Calculated properties

cubic hafnium(IV) nitride, substitutional S impurity at the N site (S_N)
functional: r2SCAN with HSE06 band edges
ε(+/0) − Ev: 1.94 eV
Ec − ε(+/0): 0.00 eV

RhSnS [No. 14], substitutional Br impurity at the S site (Br_S)
functional: r2SCAN with HSE06 band edges
remark: further charges may be stable
ε(+/0) − Ev: 0.34 eV
Ec − ε(+/0): 0.21 eV